With DD-PBE0 on HSE06 geometries, we obtain for Sc on Hf's site next to Y on Hf's site in monoclinic HfO2 (space group P21/c) (charge -1, spin 1/2, about C1 symmetry, nucleus: O with 2 Hf at 2.03 to 2.12 Å and 1 Sc at 2.06 Å, 2.8 Å from the atom with the most spin) (remark: this charge is never the stable one) an a_iso(¹⁷O) of -7.50 MHz, a ¹⁷O dipolar hyperfine coupling T (A∥ = a_iso + 2T) of -8.25 MHz, a ¹⁷O CQ of -0.97 MHz and a N↑ − N↓ in the atom's Voronoi cell of 0.048 electrons.